crystal  case  theory  shortest bond from adsorbate Sr to surface O [Å]  largest change in Sr-C bond length on adsorption [Å]
SrCp2 adsorbed on hydroxylated α-Al2O3(0001), with 15.3 bridging OH per nm²  coverage 0.73 per nm², intact  r²SCAN+rVV10  2.66  0.170